| Formula | Symmetry | Case | Theory | Remark | Electron affinity χ [eV] | experimental value |
|---|---|---|---|---|---|---|
| Sb2O3 | Pccn | (001) surface, 10.8 Å film | HSE | - | 3.13 | - |
| Ga2NP | P3m1 | (11-20) surface plane, 5.3 Å slab | GGA-PBE | - | 4.43 | - |
| disilicon dinitride oxide (Si2N2O) | - | film with its surfaces parallel to the (110) planes, approx. thickness 14 Å, As instead of the outermost N | DFT-LDA | - | 4.82 | - |
| strontium nitride iodide (Sr2NI) | R-3m | (11-20) surface plane, 4.0 Å slab | PBEsol+D3(BJ) | - | 0.89 | - |
| ordered PbS0.6Se0.4 | Immm | (010) surface plane, 12.2 Å slab | r²SCAN | - | 3.06 | - |
| alpha-cristobalite silicon(IV) oxide | P41212 | (100) surface plane, 5.1 Å slab | PBE+D3 | - | 2.98 | SiO2 (phase not stated): electron affinity 0.9 eV |
| MoSeTe | - | neutral V_Te center (site 2 of 2) in a sheet, supercell of 36 atoms | r²SCAN | doubtful | 5.01 | - |
| ordered PbS0.5Se0.5 | Pmn21 | (100) surface plane, 4.3 Å slab | DFT-LDA | - | 3.53 | - |
| In5GaS6 | - | sheet | GGA-PBEsol | doubtful | 4.49 | - |
| diindium trisulfide (In2S3) | R-3c | (10-11) surface plane, 8.2 Å slab | HSE06@PBE | - | 5.16 | - |
| rock-salt CsCl | Fm-3m | (110) surface, 7.3 Å film | HSE | - | 1.17 | - |
| CdZnTe2 | P3m1 | (11-20) surface, 11.0 Å film | r²SCAN | - | 3.48 | - |
| Al2Ga2SiO8 | C2/m | (001) surface plane, 14.9 Å slab | PBE0 | - | 3.89 | - |
| ilmenite-type lithium metaniobate | R-3 | (11-20) surface plane, 7.8 Å slab | HSE06@PBE | - | 2.48 | LiNbO3 (R3c): electron affinity 1.5 eV |
| In4TeSeS2 | Pm | two-dimensional crystal, 1 ML | HSE06@PBE | doubtful | 3.96 | - |
| Ge3STe2 | Cm | (010) surface plane, 8.1 Å slab | GGA-PBEsol | - | 4.10 | - |
| In2SeS | Cm | sheet, 1 layer | HSE06@PBE | doubtful | 3.50 | - |
| SnGe2Te3 | Cm | (010) surface plane, 8.5 Å slab | HSE03 | - | 3.88 | - |
| BVS4 | I-4 | (100) surface, 10.1 Å film | GGA-PBE | - | 5.13 | - |
| SnSiO4 | P-421m | (100) surface, 4.5 Å film | DFT-LDA | - | 5.57 | - |
| TiPdSi2 | Pmc21 | (010) surface, 4.8 Å film | GGA-PBEsol | - | 4.57 | - |
| Al2Ga2InP5 | Imm2 | (100) surface plane, 5.8 Å slab | DFT-LDA | - | 5.35 | - |
| SnTiSr2O6 | I4/m | (100) surface plane, 5.7 Å slab | GGA-PBE | - | 2.49 | - |
| Pb3SSeTe | Imm2 | (010) surface plane, 9.5 Å slab | HSE06@PBE | - | 3.64 | - |